Simulation summary

Within PET-MAD-S 1.6 (machine-learned potential), a (001) slab of MnP-type NiGe (5.7 Å thick layer) is found to have a surface energy of 1.5 J/m2.
A (101) slab of C16 Zr2Fe (6.3 Å thick layer) was studied in LDA (remark: doubtful: it includes the strain energy of another functional's geometry), where its surface energy equals 2.1 J/m2.
Within PET-OMat-S (machine-learned potential), the (010) surface of CoNiGe2 in Pmn21 (10.7 Å film) is found to have a surface energy of 1.9 J/m2.
Within r²SCAN, a (111) slab of Ag3Pt in Pm-3m (4.6 Å thick layer) (remark: doubtful: it includes the strain energy of another functional's geometry) is found to have a surface energy of 1.1 J/m2.
A (110) slab of chalcopyrite CuGaS2 in I-42d (3.8 Å thick layer) was studied in PBE, where its surface energy equals 0.3 J/m2.
Within r²SCAN, a (001) slab of C54 TiSi2 (6.4 Å thick layer) (remark: doubtful: it includes the strain energy of another functional's geometry) is found to have a surface energy of 2.0 J/m2.
A (100) slab of WMoSi4 in Cmmm (9.1 Å thick layer) was studied in PBE (remark: doubtful: it includes the strain energy of another functional's geometry), where its surface energy equals 2.2 J/m2.
A (010) slab of Ru2Pt in Immm (3.8 Å thick layer) was studied in BLYP (remark: doubtful: it includes the strain energy of another functional's geometry), where its surface energy equals 2.1 J/m2.
Within PBE, a (10-10) slab of wurtzite GaAs (10.4 Å thick layer) (remark: doubtful: it includes the strain energy of another functional's geometry) is found to have a surface energy of 0.5 J/m2. Measurements on GaAs (F-43m) find a surface energy of 0.87 J/m² ((110) face, fracture energy, fracture experiments).
A (11-20) slab of TiCrC2 in R-3m (8.8 Å thick layer) was studied in PBE (remark: doubtful: it includes the strain energy of another functional's geometry), where its surface energy equals 2.8 J/m2.
A (100) slab of HfO2 in P42/nmc (3.6 Å thick layer) was studied in RPBE (remark: doubtful: it includes the strain energy of another functional's geometry), where its surface energy equals 0.7 J/m2.
A (110) slab of ScAg2 in I4/mmm (5.0 Å thick layer) was studied in PBE, where its surface energy equals 1.0 J/m2.
Within PBEsol, a (110) slab of Li2AuGa in F-43m (4.4 Å thick layer) is found to have a surface energy of 0.8 J/m2.
A (10-11) slab of Pt2Cu3 in R-3m (9.2 Å thick layer) was studied in PET-MAD-S 1.6 (machine-learned potential), where its surface energy equals 1.9 J/m2.
A (010) slab of Ge2STe in Cm (8.1 Å thick layer) was studied in LDA (remark: doubtful: it includes the strain energy of another functional's geometry), where its surface energy equals 0.4 J/m2.
Within PET-OMat-S (machine-learned potential), a (010) slab of HfTiSi4 in Amm2 (5.4 Å thick layer) is found to have a surface energy of 1.9 J/m2.
Within MACE-MPA-0 (machine-learned potential), a (0001) slab of W4Mo in R-3m (18.2 Å thick layer) is found to have a surface energy of 3.9 J/m2.
A (11-20) slab of AgAl in P-6m2 (8.9 Å thick layer) was studied in LDA (remark: doubtful: it includes the strain energy of another functional's geometry), where its surface energy equals 1.1 J/m2.
A (0001) slab of D019 Ti3Ga (11.5 Å thick layer) was studied in r²SCAN, where its surface energy equals 2.1 J/m2.
A (001) slab of CsSeO4 in I41/amd (3.6 Å thick layer) was studied in r²SCAN, where its surface energy equals 0.1 J/m2.
Within WC, a (110) slab of zinc-blende AlP in F-43m (13.6 Å thick layer) (remark: doubtful: it includes the strain energy of another functional's geometry) is found to have a surface energy of 1.0 J/m2.
Within MACE-MPA-0 (machine-learned potential), a (11-20) slab of Al2NP in P3m1 (8.7 Å thick layer) is found to have a surface energy of 0.6 J/m2.
Within PET-OMAD-S (machine-learned potential), the (100) surface of Zr3RhCu2 in Cmmm (9.1 Å film) is found to have a surface energy of 1.4 J/m2.
The (11-20) surface of NiCo2Si6 in P-3m1 (3.8 Å film) was studied in r²SCAN, where its surface energy equals 1.7 J/m2.